First-principles data

DFT-HSE06 run on triclinic Y4Al4O11 in P1, V_O, crystallographic site 1a located at 0.22, 0.84, 0.71 (remark: The perfect crystal gains by a distortion that a defect or a carrier set off in another calculation, so it is probably unstable at 0 K, and these numbers are for the undistorted form) finished: E(+/0) - E_VBM = 0.42 eV, E_CBM - E(+/0) = 2.35 eV, E(0/-) - E_VBM = 2.15 eV, E_CBM - E(0/-) = 0.62 eV, E(-/2-) - E_VBM = 2.45 eV, E_CBM - E(-/2-) = 0.32 eV
RPA+ on r2SCAN's orbitals run on wurtzite zinc oxide, diffusion of interstitial molybdenum, 4+ charge state, unpaired electrons: 2 (remark: In r2SCAN a form with the displaced host atom further from the guest, or the host further rearranged, lies up to 0.8 eV below the lowest compact form; this method missed its lab check) finished: activation energy for migration in the (0 0 1) plane = 1.18 eV
DFT-r2SCAN run on orthorhombic Pd2Al in Pnma, V_Pd⁰, 4c site (0.16, 0.25, 0.57), under Pd-rich conditions finished: energy of formation = 1.75 eV
r2SCAN with HSE06 band edges run on tetragonal CaCrO4 (calcium chromate) in I4_1/amd, Mn_Ca, in the growth environment that most promotes this defect finished: formation energy ΔE_f with the Fermi level at the center of the bandgap = 1.44 eV
DFT-HSE06 run on monoclinic Ag2B2SeS3 in C2, F_Se finished: E(+/0) - E_VBM = 1.62 eV, E_CBM - E(+/0) = 1.13 eV, E(0/-) - E_VBM = 1.74 eV, E_CBM - E(0/-) = 1.01 eV
r2SCAN+U run on beta-vanadyl sulfate(0 1 1) surface, terminated by a half layer of O, with S, a half layer of O and 2 O beneath finished: site-projected magnetic moment of the outermost V atoms = 0.73 μ_B
r2SCAN+rVV10 run on rhombohedral Ga4AlSb5 in R3m, self-trapped electron polaron (remark: no self-trapped carrier was found) finished: stabilisation energy of the self-trapped state = 0.00 eV
r2SCAN+U run on orthorhombic Bi3FeO6(1 0 0) surface in Cmc2_1, Bi-terminated, with O beneath finished: site-projected magnetic moment of the outermost Fe atoms = 3.82 μ_B